| Compound | Space group | System | measured | Functional | Remark | Net moment [μB/atom] |
|---|---|---|---|---|---|---|
| trigonal SbVS$_{4}$ | #156 | -3% (0001) biaxial strain | - | DFT-LDA | - | 0.1 |
| Fe7Co4Ni3 | P4/mmm | at 8 GPa | - | DFT (PBEsol) | - | 2.0 |
| monoclinic BaFe$_{2}$P$_{2}$Cl$_{2}$ | #12 | - | - | PBEsol+U | - | 0.7 |
| rhombohedral Ag$_{2}$MnV$_{3}$O$_{8}$ | #160 | - | - | RPBE | not the ground state | 0.6 |
| GeFe2O4 | Fd-3m | spins alternating (001) planes | - | LDA+U | - | 0.0 |
| orthorhombic Li$_{3}$FeN$_{2}$ | #72 | - | - | DFT-LDA | - | 0.0 |
| orthorhombic CrTaO$_{4}$ | #65 | -3% (001) biaxial strain, out-of-plane dimension fixed | - | DFT (PBE) | - | 0.5 |
| Cu2Sb-type MnAlGe | #129 | - | saturation moment per atom 0.567 μB (Cu2Sb type, spontaneous moment) | DFT (PBE) | - | 0.6 |
| rhombohedral MnSbS$_{3}$ | #148 | -0.8% (0001) biaxial strain | - | vdW-DF-C09 | - | 0.0 |
| orthorhombic TiIrCoAl | #47 | - | - | DFT (PBE) | - | 0.2 |
| tetragonal Mn$_{3}$SnO | #115 | - | - | DFT (r2SCAN) | - | 0.0 |
| Cr2AlNbSe6 | R3 | +1.5% biaxial strain in the (0001) plane | - | DFT (r2SCAN) | - | 0.4 |
| EuSrO2 | P2/m | +3.6% uniaxial strain along [001] | - | DFT (PBE) | - | 1.7 |
| MnB2 | P6/mmm | +3% biaxial strain in the (0001) plane | unstrained MnB2 (AlB2 type, P6/mmm): saturation moment per atom 0.0833 μB (bulk magnetic measurements) | r2SCAN+rVV10 | - | 0.0 |
| monoclinic Fe$_{3}$CoNi$_{8}$ | #10 | -1.5% (010) biaxial strain | - | DFT (r2SCAN) | - | 1.4 |
| orthorhombic TiCr$_{2}$NbO$_{8}$ | #65 | - | - | HSEsol | - | 0.4 |
| monoclinic MoV$_{3}$O$_{8}$ | #12 | - | - | DFT-LDA | - | 0.0 |
| cubic MnRhNiSn | #216 | +3% (111) biaxial strain | unstrained MnRhNiSn (L2_1 Heusler, Fm-3m): saturation moment per atom 1.01 μB | revPBE | - | 1.1 |
| orthorhombic IrCo$_{2}$NiAl$_{4}$ | #47 | - | - | DFT (PBEsol) | - | 0.1 |
| tetragonal Ba$_{2}$Mn$_{3}$As$_{2}$O$_{2}$ | #119 | ε_[110] = -1%, uniaxial | - | revPBE | - | 0.5 |
| MnPS$_{3}$ | - | nanosheet, cell parameters taken from MnPSe$_{3}$ | - | DFT (PBEsol) | - | 0.9 |
| O6RuSnSr2 | #12 | +3% uniaxial deformation along [001] | - | DFT (PBEsol) | - | 0.2 |
| monoclinic Zn$_{2}$Cr$_{3}$MnO$_{8}$ | #12 | - | - | PBE+U | - | 0.1 |
| tetragonal Mg$_{2}$CdFeO$_{4}$ | #123 | - | - | DFT (PBE) | - | 0.4 |
| cubic perovskite RbMnF$_{3}$ | #221 | cell parameters taken from KMnF$_{3}$ | - | DFT (PBEsol) | - | 0.0 |
| monoclinic TlNiTi$_{3}$O$_{8}$ | #8 | - | - | PBE+U | - | 0.0 |
| monoclinic IrCo$_{2}$ | #12 | - | - | DFT-LDA | - | 1.0 |
| orthorhombic MnCo$_{3}$Pt$_{2}$Pd$_{2}$ | #47 | - | - | AM05 | - | 1.1 |
| V2SSe3 | P-3m1 | - | - | PBE+D3(BJ) | - | 0.3 |
| orthorhombic Mg$_{2}$CoV$_{2}$O$_{8}$ | #64 | - | - | PBE+U | - | 0.2 |
| cubic Cs$_{2}$ReCl$_{6}$ | #225 | - | - | DFT (r2SCAN) | - | 0.3 |
| CoFe | Amm2 | - | CoFe (Pm-3m): saturation moment per atom 2.5 μB (0 K) | DFT (PBEsol) | - | 2.2 |